Computed values

formula	symmetry	method	net spin moment [μ_B/atom]
tetragonal silver aluminum ditelluride	P-4m2, No. 115	r2SCAN+rVV10	0.00